Within DFT-PBEsol, Al2Ga4P3Sb2As [No. 8] (remark: doubtful: it includes the strain energy of another functional's geometry) is found to have an energy of mixing from Ga4Al2P3As3 and Ga4Al2P3Sb3 in the Cm structure of 1.102 meV/atom.